First-principles data

crystal	symmetry	system	theory	surface energy [J/m²]
IrCo2Ga	F-43m	(110) surface, 8.2 Å film	r2SCAN meta-GGA	1.8